First-principles data

When 2H-tantalum disulphide in P63/mmc, no. 194 is calculated with TM (remark: doubtful: it includes the strain energy of another functional's geometry), the energy relative to the R-3m structure is -35.16 meV/atom.
When TaCo3 in P63/mmc, no. 194 is calculated with RPA@r2SCAN, the energy relative to the R-3m structure is -0.75 meV/atom.
We ran PBEsol+D3 on CuPt-ordered InGaSb2 (remark: doubtful: it includes the strain energy of another functional's geometry) and found that its energy relative to the R-3m structure is -87.09 meV/atom.
When BS (boron monosulfide) in P63/mmc, no. 194 is calculated with RPA@r2SCAN, the energy relative to the R-3m structure is 1439 meV/atom.
We ran PET-MAD-S 1.6 (machine-learned potential) on MgGe2 in I4/mmm and found that its energy relative to the R-3m structure is 238.2 meV/atom.
When PbMoF6 in Fm-3m, no. 225 is calculated with OFR2 (remark: doubtful: it includes the strain energy of another functional's geometry), the energy relative to the R-3m structure is 22.19 meV/atom.
We ran DFT (LDA) on 1T-NiTe2 in P-3m1 (remark: doubtful: it includes the strain energy of another functional's geometry) and found that its energy relative to the R-3m structure is -70.45 meV/atom.
When Na5InF8 in I-4, no. 82 is calculated with rSCAN (remark: doubtful: it includes the strain energy of another functional's geometry), the energy relative to the R-3m structure is 1.27 meV/atom.